Calculated properties

Compound	Symmetry	Case	Theory	Result
monoclinic ordered In0.25Ga0.75P0.5Sb0.5	Pm	-4.5% strain applied along the [100] axis	HSEsol	electronic density of states near the Fermi level (within about 0.2 eV) 0.021 states/eV per atom; energy difference ΔE with respect to the unstrained lattice 21.91 meV/atom; uniaxial tensile stress (negative in compression) -6.202 GPa
cubic Hf3TaO	Pm-3m	-	HISS+SOC	electronic density of states near the Fermi level (within about 0.2 eV) 0.328 states/eV per atom